First-principles data

At the transition-state theory on r2SCAN+rVV10 level, the reaction [C4H9O3P]H* + Ru(EtCp)2 → [C4H9O3P]Ru(EtCp)* + EtCpH (Ru(EtCp)2 = bis(ethylcyclopentadienyl)ruthenium) at a full inhibitor layer of butylphosphonic acid (bound by BuPO3H2 → PC4H10O3* + ½ H2; 5.6 per nm²) on bare TiN(100) (1.78 nm² cell, gas at 10 Pa) (remark: not checked against measurements; from a constrained structure, not a true saddle; its electronic state is in doubt; the final products' energy is unknown; with estimated vibrations) shows a log10(net TOF / s⁻¹) at 150 °C, without competing reactions of -104.9, a log10(net TOF / s⁻¹) at 250 °C, without competing reactions of -85.0 and a log10(net TOF / s⁻¹) at 350 °C, without competing reactions of -71.5.

At the GGA-PBEsol level, the band of the rock of CH3 bonded to N (the 3rd highest in wavenumber of 3 such; 2 modes per cell) at the reacting site after the step SiMe3(NMe2) → SiMe3* + NMe2* on bare α-Al2O3(0001) (1.4 nm² cell) (remark: such values missed their lab check in r2SCAN+rVV10; the product may have lower forms) shows a mean harmonic wavenumber weighted by IR intensity of 1052 cm-1.

At the LAK on r2SCAN geometries level, an O atom (bonded to 1 In and 2 Ga; 2.70 Å from the defect) at interstitial H (charge -1; as a hydroxyl; nearest metals Ga at 2.3 Å, Zn at 2.5 Å, Zn at 2.6 Å, In at 3.0 Å and Zn at 3.1 Å) in a-InGaZnO4 (cooling rate 3 K/ps) (remark: such values missed their lab check; a learned potential made the glass; it may ionize in a larger cell; metals trap two of the electrons, and in HSE06 such forms are almost never as stable as charge +1) shows a ¹⁷O quadrupole coupling constant (C_Q) of 5.48 MHz.

At the r²SCAN level, Cl_Si substitutional defect at the coincidence-site interface of tetragonal-phase MoSi2(110) and N-terminated TiN(111) (Γ = 1/0.71 atoms/nm², 4:9 interface supercell, twisted by 0.1°, TiN lattice strained 0.9% and 0.6%) (remark: this method missed its lab check; an idealized interface, with no sites tried inside the TiN; the fracture surfaces are metastable) shows a Rice-Wang change in work of separation per solute atom, solute on the MoSi2 fracture surface (negative if embrittling) of -3.24 eV and a segregation-induced change in W_sep per unit area (solute staying on the MoSi2 fracture surface) of -0.73 J/m².